First-principles data

According to LDA on r²SCAN+rVV10 geometries, a free-standing (001) film of 6 cation layers cut from polar orthorhombic (Pca21) Hf0.5Zr0.5O2 (polar axis c, Hf and Zr in alternate planes, 1×2 cell, with 2 × (OH⁻ added on the positive face and H⁺ added on the negative face), doped with 1 Sr for Hf and 1 O vacancy per 53 Å² cell, dopants in the middle layers) (remark: not checked against measurements; the doped film is only metastable) has a solution energy (taking up rock-salt SrO and giving off monoclinic HfO2) of -0.033 eV per Sr.
At the LC-ωPBE-D3(BJ)/SMD//B3LYP-D4 level, F⁻-induced Ge–Si bond scission in the SiGe model cluster Ge(SiH₃)(OH)₂-SiH₃ in water (4 added explicit waters, c(etchant) = 1 mol/L, along the associative path) (remark: this method missed its lab check) shows a Gibbs energy of the reactant complex relative to the separated reactants (25 °C) of 22.5 kJ/mol, a Gibbs energy of the first transition state relative to the separated reactants (Ge-F forms, 25 °C) of 39.1 kJ/mol, a Gibbs energy of the first intermediate relative to the separated reactants (adduct, 25 °C) of 34.9 kJ/mol, a Gibbs energy of the second transition state relative to the separated reactants (Ge-Si breaks, 25 °C) of 137.4 kJ/mol, a Gibbs energy of the second intermediate relative to the separated reactants (with the bond broken and a new group on the center, 25 °C) of 132.5 kJ/mol and a Gibbs energy of the third transition state relative to the separated reactants (2 H transfers, 25 °C) of 144.5 kJ/mol.
According to DFT-r2SCAN, an H atom (of a hydroxyl; nearest O at 0.998 and 1.73 Å; its O has Zn at 2.00 Å (which has 4 O), Zn at 2.01 Å (4 O), Zn at 2.06 Å (4 O)) at interstitial H (charge -1; as a hydroxyl; nearest metals Zn at 2.4 Å, Zn at 2.4 Å, Zn at 2.5 Å, Zn at 2.5 Å and Ga at 2.6 Å) in a-InGaZnO₄ at a low density of 4.75 g/cm³ (remark: such values missed their lab check, which had only other elements; a learned potential made the glass; it may ionize in a larger cell; metals trap two of the electrons, and in HSE06 such forms are almost never as stable as charge +1) has a quadrupole coupling C_Q of ²H of 0.196 MHz and a field-gradient asymmetry η of 0.04.
At the LAK on r²SCAN geometries level, an O atom (bonded to 4 In; 3.04 Å from the defect) at interstitial H (charge -1; as a hydroxyl; nearest metals In at 2.4 Å, In at 2.6 Å, Zn at 2.6 Å, In at 2.6 Å and In at 3.3 Å) in amorphous In-Ga-Zn-O (In:Ga:Zn = 2:1:1) (remark: such values missed their lab check; a learned potential made the glass; it may ionize in a larger cell; metals trap two of the electrons, and in HSE06 such forms are almost never as stable as charge +1) shows a quadrupole coupling C_Q of ¹⁷O of -2.52 MHz.
According to transition-state theory on optB88-vdW//r²SCAN+rVV10, HfCl4 adsorbed on a full inhibitor layer of butanoic acid (bound by nPrCOOH → C4H7O2* + ½ H2; 6.3 per nm²), less one molecule per cell, on clean (0001) facet of Ru (1.57 nm² of surface per supercell) (remark: not checked against measurements; with estimated vibrations) has a log10 of the rate constant of molecular desorption in s⁻¹ (150 °C) of 12.3.
According to DFT-r2SCAN, cleavage on the (0001) plane of zirconium diboride (ZrB₂) [P6/mmm] (in the AlB₂ structure) (remark: this method missed its lab check; r2SCAN probably overstates the clean faces' magnetism; leaves out plastic flow and lattice trapping) has a Griffith mode-I fracture toughness of 1.97 MPa m^0.5.
At the HSE06-D3(BJ)//r²SCAN+rVV10 level, the reaction O-H* + butanal → O-(butanal·H)* on amorphous WO₃ with 4.1 × 10¹⁴ OH/cm² (model of W native oxide) (1.46 nm² of surface per supercell) (remark: not checked against measurements; one patch of a glass that a learned potential made) shows a reaction energy (from the separated reactants to the adsorbed products) of -0.87 eV.
At the r²SCAN ΔSCF level, a Ga atom (with a share of the trapped electrons; neighbours O at 1.86, 1.91 and 1.95 Å; nearest metal In at 2.60 Å; 2.54 Å from the defect) at an O vacancy holding one H (charge -1; as H on metal; the missing O was bonded to 2 In, 1 Ga and 1 Zn; nearest metals In at 2.0 Å, Zn at 2.0 Å, Ga at 2.5 Å, In at 2.6 Å and Zn at 3.1 Å) in amorphous In-Ga-Zn-O (In:Ga:Zn = 1:3:6) (remark: not checked against measurements; a learned potential made the glass; the structure isn't a minimum in HSE06; metals trap two of the electrons, and in HSE06 such forms are almost never as stable as charge +1; includes a lasting rearrangement of the glass; without the cell's charged background, about 0.2 eV higher per unit of positive charge) shows a core-level Ga 2p binding-energy shift (relative to its element's mean in the defect-free film) of -0.53 eV.
At the ωB97M-V//ωB97X-D3(BJ) level, cleavage of the ScH₂–NH₂ bond in gas-phase ScH₂(NH₂) (remark: not checked against measurements) shows a bond dissociation energy at 0 K of 4.35 eV.
At the HSE06 (relaxed in HSE06) level, oxygen vacancy (V_O) in amorphous indium gallium zinc oxide with In:Ga:Zn = 5:1:6 (N = 162 atoms, sample 6, EF − E_CBM = 0, with respect to ½O₂) (remark: a learned potential made the glass; not checked against measurements) shows a lowest formation energy plus long-range migration barrier (charge +2) of 3.06 eV.
At the DFT-PBEsol level, the band of the Si-O stretch of OH bonded to Hf and Si (mixed with the motion of the slab's own bonds; one mode per cell) at the reacting site after the step O-HfCl3* + H2S → O-HfCl2(SH)* + HCl (earlier: HfCl4 binds at O-H and loses Cl as HCl) on (101)-oriented alpha-cristobalite SiO₂ with 4.9 Q3 Si-OH surface sites per nm² (computational cell 1.6 nm² in area) (remark: the product may have lower forms) shows a mean length of the stretching bonds of 1.686 Å.
At the rev-vdW-DF2 on r²SCAN+rVV10 geometries level, a pristine free-standing h-BN monolayer with one S atom on its surface (remark: barely checked against measurements) shows a binding energy (at its deepest site, against the free atom, positive if bound) of 0.97 eV.